Computed values

HSE06 predicts that As1 Bi1 Na2 Rb4 in C2/m (remark: doubtful: it includes the strain energy of another functional's geometry) has an energy of mixing ΔE_mix (reference states: Rb2NaBi and Rb2NaAs, both in space group P63/mmc) of 9.827 meV/atom. HSE06 predicts that As3 Bi1 Na4 Rb8 in Imm2 (remark: doubtful: it includes the strain energy of another functional's geometry) has an energy of mixing ΔE_mix (reference states: Rb2NaBi and Rb2NaAs, both in space group P63/mmc) of 8.411 meV/atom.